Computed values

| Compound | Space group | Case | Method | Remark | ¹³C isotropic hyperfine parameter a_iso [MHz] | b(¹³C) (where A∥ = a + 2b) [MHz] | Site spin magnetisation (Voronoi-cell integration) [electrons] | net s-electron spin within the atom's projector augmented-wave sphere [electrons] | PAW-sphere p spin population of the atom [electrons] |
|---|---|---|---|---|---|---|---|---|---|
| carbon | #227 | divacancy (V2) (V_C–V_C), charge +1, spin 1/2, about Cs symmetry, nucleus: C with 3 C at 1.49 to 1.51 Å, with the most spin, mean of 2 alike | HSE | may be spin-contaminated | 157 | 44.9 | 0.437 | 0.030 | 0.249 |